First-principles data

1. amorphous HfO2 with 6.7 OH per nm², reaction O-H* + HfCl4 → O-HfCl3* + HCl at a full inhibitor layer of CF3C2H4SH (bound by CF3C2H4SH + OH* → C3H4SF3* + H2O; 3.3 per nm²), less one molecule per cell,, 1.19 nm² cell: r²SCAN+rVV10 (remark: one patch of a glass that a learned potential made) d_TS(H–Cl), reacting atoms 1.41 Å, d_TS(Hf–O), reacting atoms 1.94 Å, d_TS(O–H), reacting atoms 1.44 Å, d_TS(Hf–Cl), reacting atoms 2.88 Å